DFT results

1. LaFeAl4 (Pmma), Zn substituting for Al (next to 6 Al, 2 Fe and 4 La), 1 in 16: GGA-PBEsol electronic density of states near the Fermi level (within about 0.4 eV) 0.639 states/eV per atom
2. MnNi3 (0001) surface (P63/mmc), 4.0 Å film: GGA-PBEsol magnetization M 1.4 μB/atom
3. Y3Ru2Ni (P4/mmm): HSE electronic density of states near the Fermi level (within about 0.2 eV) 0.310 states/eV per atom
4. TaCrAlC, (10-10)-oriented film, about 8 Å thick (on the ordered crystal's own axes), with Ti for the outermost Al: HISS electronic density of states near the Fermi level (within about 0.2 eV) 0.239 states/eV per atom, spin polarisation near the Fermi level 24.93 %, maximum local spin moment 3.027 μB
5. MgMn2F6 (0001) surface (R-3), 5.1 Å film: HSE12 theoretical energy band gap 6.2 eV
6. Ir5InGa4 (101) surface (P4/mmm), 11.8 Å film: HSE WF 4.1 eV
7. UAsS (P4/nmm), neutral interstitial H, 24-atom cell, from the pure elements: HSE (remark: doubtful: it includes the strain energy of another functional's geometry) E_form 0.9 eV
8. NbTeSeI2 (C2/m), 2D sheet, 1 layer: DFT-LDA valence band maximum below the vacuum level 4.9 eV